Ni(111) slab, initially bare, with Cl surface coverage of 19.2 atoms per square nanometre, in-plane supercell area: 0.62 nm2 | r²SCAN+rVV10 (remark: a lower structure may exist; a rebuilt layer, which a real surface needn't reach) | number of broken back bonds in the cell 40